Computed values

formula; space group; functional; E_form [eV/atom]; lab value
LiNO3; R-3c; r²SCAN; -1.03; formation enthalpy -112 kcal/mol (298 K)
stannite-type Cu2ZnSnSe4; -; BEEF-vdW; -0.39; Cu2ZnSnSe4 (I-4): formation enthalpy -391.91 kJ/mol (298 K, calorimetry from elements)